Calculated properties

| Crystal | Space group | Case | Method | Result |
|---|---|---|---|---|
| VO2 | Pca21 | (110) surface, ending in O over V, from the bulk band edges | r²SCAN+U | conduction band minimum below the vacuum level 5.0 eV |
| Ta7Te12 | C2/m | - | r²SCAN+rVV10 | exfoliation energy 25.5 meV/Å²; E_exf per atom 47 meV atom⁻¹; N(EF) of the monolayer 0.45 per eV per atom; work function W of the 2D sheet 5.16 eV; single-layer total magnetization 0.37 μB per formula unit |